Simulation summary

compound & symmetry & case & functional & work function [eV] \\
\hline
ScPtGaAl & Cmc21 & (110) surface, 11.5 Å film & HISS & 3.40 \\
In₂GaTe₂Se (100) surface & Imm2 & 6.3 Å film & hybrid DFT (HSE06) & 4.70 \\